{"formula": "amorphous InGaZnO4 with a low mass density of 5.24 g cm⁻³", "case": "O atom (bonded to 1 In, 1 Ga and 1 Zn; 3.47 Å from the defect) at an O vacancy holding one H (charge -1; as H on metal; the missing O was bonded to 2 Ga and 2 Zn; nearest metals Ga at 1.8 Å, Zn at 2.5 Å, Ga at 2.9 Å, In at 3.3 Å and Zn at 3.5 Å)", "xc": "r²SCAN", "remark": "such values missed their lab check; a learned potential made the glass; it may ionize in a larger cell; metals trap two of the electrons, and in HSE06 such forms are almost never as stable as charge +1; includes a lasting rearrangement of the glass", "¹⁷O QCC (C_Q) [MHz]": 4.59, "η_Q": 0.65}